Simulation summary

PBEsol+DMFT predicts that MgAgNiAl (F-43m) has a largest screened d-shell local moment in the paramagnetic phase of 0.041 μ_B, a maximum short-time (τ = 0) d-shell moment of 0.903 μ_B and an effective mass enhancement of 1.153.
PBEsol+DMFT predicts that Hf2Ti2BiSb (I4mm) has a largest screened d-shell local moment in the paramagnetic phase of 0.298 μ_B, a maximum short-time (τ = 0) d-shell moment of 1.676 μ_B and an effective mass enhancement of 1.258.